When Co3O4 (space group Fd-3m) is calculated with r²SCAN+U fit to orders, the spin-wave bandwidth from exchange constants fitted to magnetic orderings is 16 meV, the Curie-Weiss temperature from energy mapping is -74 K, the magnon velocity from energy mapping is 5.8 km s⁻¹ and the T_N^MF (total-energy mapping) is 62 K. In experiments on it, the Curie-Weiss temperature is -53 K (spinel, fit with temperature-independent susceptibility term).

When Cr1 I1 S1 (space group Pmmn) is calculated with r²SCAN+rVV10 fit to orders, the spin-wave bandwidth from exchange constants fitted to magnetic orderings is 89 meV, the Curie-Weiss temperature from energy mapping is 346 K and the mean-field magnetic ordering temperature from energy mapping is 346 K.

When CrV3O7 (space group P-1) is calculated with r²SCAN+U fit to orders, the spin-wave bandwidth from exchange constants fitted to magnetic orderings is 204 meV, the Curie-Weiss temperature from energy mapping is 142 K and the mean-field TC from exchange constants fitted to the energies of magnetic configurations is 254 K.

We ran r²SCAN+rVV10 fit to orders on CrSbSe3 (space group Pnma) and found that its spin-wave bandwidth from exchange constants fitted to magnetic orderings is 75 meV, its Curie-Weiss temperature from energy mapping is 283 K and its mean-field TC from exchange constants fitted to the energies of magnetic configurations is 283 K.

We ran r²SCAN+U fit to orders on La4 Mn3 Ni1 O12 (space group R-3) and found that its spin-wave bandwidth from exchange constants fitted to magnetic orderings is 245 meV, its Curie-Weiss temperature from energy mapping is 753 K, its mean-field TC from exchange constants fitted to the energies of magnetic configurations is 782 K and its spin-wave stiffness constant from a fit to the energies of magnetic configurations is 160 meV Å².

We ran r²SCAN+rVV10 fit to orders on CrSeAt (space group Pmmn) and found that its spin-wave bandwidth from exchange constants fitted to magnetic orderings is 92 meV, its Curie-Weiss temperature from energy mapping is 381 K and its mean-field magnetic ordering temperature from energy mapping is 381 K.

When Cr1 O8 V3 (space group P-1) is calculated with r²SCAN+U fit to orders, the spin-wave bandwidth from exchange constants fitted to magnetic orderings is 165 meV, the Curie-Weiss temperature from energy mapping is 144 K, the mean-field TC from exchange constants fitted to the energies of magnetic configurations is 215 K and the spin-wave stiffness constant from a fit to the energies of magnetic configurations is 123 meV Å².

When K4Cr4Te7Se (space group R3m) is calculated with r²SCAN+rVV10 fit to orders, the spin-wave bandwidth from exchange constants fitted to magnetic orderings is 137 meV, the Curie-Weiss temperature from energy mapping is 580 K, the mean-field TC from exchange constants fitted to the energies of magnetic configurations is 580 K and the spin-wave stiffness constant from a fit to the energies of magnetic configurations is 305 meV Å².

When VSCl (space group C2/m) is calculated with r²SCAN+rVV10 fit to orders, the spin-wave bandwidth from exchange constants fitted to magnetic orderings is 543 meV, the Curie-Weiss temperature from energy mapping is 1019 K and the mean-field magnetic ordering temperature from energy mapping is 1019 K.

When LuNiO3 (space group Pnma) is calculated with r²SCAN+U fit to orders, the spin-wave bandwidth from exchange constants fitted to magnetic orderings is 822 meV, the Curie-Weiss temperature from energy mapping is 795 K, the mean-field TC from exchange constants fitted to the energies of magnetic configurations is 795 K and the spin-wave stiffness constant from a fit to the energies of magnetic configurations is 929 meV Å².

When Br1 Cr2 I1 Se2 (space group P3m1) is calculated with r²SCAN+rVV10 fit to orders, the spin-wave bandwidth from exchange constants fitted to magnetic orderings is 165 meV, the Curie-Weiss temperature from energy mapping is 596 K and the mean-field magnetic ordering temperature from energy mapping is 645 K.

When Cr2V2O7 (space group P-1) is calculated with r²SCAN+U fit to orders, the spin-wave bandwidth from exchange constants fitted to magnetic orderings is 156 meV, the Curie-Weiss temperature from energy mapping is 96 K, the mean-field TC from exchange constants fitted to the energies of magnetic configurations is 211 K and the spin-wave stiffness constant from a fit to the energies of magnetic configurations is 73 meV Å².

When Cr1 S1 Se1 (space group C2/m) is calculated with r²SCAN+rVV10 fit to orders, the spin-wave bandwidth from exchange constants fitted to magnetic orderings is 192 meV, the Curie-Weiss temperature from energy mapping is 608 K and the mean-field magnetic ordering temperature from energy mapping is 608 K.

We ran r²SCAN+U fit to orders on Mn2F7 (space group Cmmm) and found that its spin-wave bandwidth from exchange constants fitted to magnetic orderings is 80 meV, its Curie-Weiss temperature from energy mapping is 226 K, its magnon velocity from energy mapping is 4.2 km s⁻¹ and its T_N^MF (total-energy mapping) is 274 K.